{"compound": "Ba3In2As4", "space_group": "C2/m", "method": "DFT (r2SCAN)", "formation energy per atom [eV per atom]": -1.0}
{"compound": "α-Ge3N4", "method": "GAM", "remark": "doubtful: it includes the strain energy of another functional's geometry", "formation energy per atom [eV per atom]": 0.1, "lab value": "Ge3N4 (phase not stated): formation enthalpy = -61.9 kJ/mol (298 K)"}
{"compound": "CdPtSi", "space_group": "Pnma", "method": "PET-OMAD-S (machine-learned potential)", "formation energy per atom [eV per atom]": -0.4}
{"compound": "ordered HfS0.5Se1.5", "space_group": "#11", "method": "HSE06+D3(BJ)", "remark": "doubtful: it includes the strain energy of another functional's geometry", "formation energy per atom [eV per atom]": -1.6}